LAK on r2SCAN geometries predicts that an O atom (neighbours In at 2.05 Å (which has 5 O), In at 2.05 Å (4 O), In at 2.19 Å (6 O); 3.08 Å from the defect) at an O vacancy holding one H (charge 0; as H on metal; the missing O was bonded to 2 In and 1 Zn; nearest metals In at 1.9 Å, In at 2.3 Å, Zn at 2.4 Å, In at 3.2 Å and Zn at 3.3 Å) in a-InGaZnO₄ (low density, 5.53 g/cc) (remark: a learned potential made the glass; this form is never the stable one in HSE06) has a spin-up minus spin-down s-electron count in the atomic PAW sphere of 0.004 electrons and an atomic p spin population (PAW sphere) of 0.084 electrons.